Computed values

Q: What does LAK on r2SCAN geometries give for α-Ga2O3 (R-3c) with Nb on 3.12% of the Ga sites (1.3×10²¹ cm⁻³) (periodic array of neutral dopants, at the undoped r2SCAN lattice, no spin-orbit coupling) (remark: not checked against measurements)?
A: The mean energy of the lowest Nb d resonance in the minority spin channel of the conduction band relative to the VBM is 5.79 eV, the bottom of the lowest-lying minority-spin niobium d band in the conduction band above the valence-band edge is 5.71 eV, the minority-spin lowest Nb d band top in the conduction band, referenced to the valence band maximum is 5.98 eV, the electron filling of the lowest spin-minority Nb d-derived level in the conduction band is 0.0 % and the niobium share of the lowest minority-spin Nb d band in the conduction band is 72 %.